DFT results

A surface Zr atom (bonded to 6 O, and to N of the adsorbate; 1.5 Å below the adsorbate-free surface's top heavy atom) beside the adsorbed product of the step O-Zr(NMe2)3* → O-Zr(NMe2)(NMeCH2)* + HNMe2 (earlier: Zr(NMe2)4 binds at O-H and loses NMe2 as HNMe2) on hydroxylated monoclinic ZrO₂ (-111) facet with 4.5 μ-OH groups per nm² (θ = 0.75 nm⁻²) was studied in r2SCAN ΔSCF on r2SCAN+rVV10 geometries (remark: its lab check passed, but had no case like this; its calibration, in a metal, may not carry over; the product may have lower forms; less sure for a transition metal in a compound), where its Zr 3d5/2 core-level binding energy (CLBE, from the surface's pre-adsorption vacuum level, aligned to one measured peak) equals 186.04 eV.